Computed values

The Y_Al-V_N associate in 2H-AlN (Q = 0, S = 1/2, point group ~Cs) was studied in r2SCAN on HSE06 geometries, where its total spin-up minus spin-down population of the Al atoms equals 0.51 electrons, its total spin-up minus spin-down population of the N atoms equals 0.25 electrons and its total spin-up minus spin-down population of the Y atoms equals 0.24 electrons.